{"formula": "triclinic Al2Ga3BAs6", "sg": "P1", "xc": "r²SCAN", "lattice parameter along the a axis [angstrom]": 3.909, "lattice constant b [angstrom]": 6.794, "lattice constant c [angstrom]": 10.34}
{"formula": "cubic TaBaO3", "sg": "Pm-3m", "xc": "r²SCAN", "lattice parameter along the a axis [angstrom]": 4.092, "mass density [g/cm3]": 8.879, "average nearest-neighbor distance [angstrom]": 2.215, "mean nearest-neighbour (NN) distance of tantalum for a coordination number of 6 [angstrom]": 2.046}
{"formula": "(110)-oriented monoclinic AgBaAsTe3 surface", "sg": "P2_1/m", "case": "11.6 Å slab", "xc": "r²SCAN", "EA [eV]": 3.2}
{"formula": "triclinic CaBa2B2Se5S", "sg": "P1", "xc": "HSE06", "V/N [Å3/atom]": 27}